DFT results

Formula	Method	Remark	Result
decomposition of surface-bound CH₃C(CH₂)(CH₃)N to surface-bound CH₃C(CH₂)CH₃ and nitrogen adatom on Mo(111)	r²SCAN+rVV10//rev-vdW-DF2	the same calculation in rev-vdW-DF2 missed its lab check	activation energy (Ea) relative to the adsorbed reactant state 0.48 eV
decomposition of surface-bound CH₃CH₂CHCH₂ to surface-bound CH₃CHCHCH₂ and hydrogen adatom on Ru(10-11)	RPBE//rev-vdW-DF2	-	activation energy (Ea) relative to the adsorbed reactant state 0.22 eV; Ea,app (from the gas-phase reactant) -0.25 eV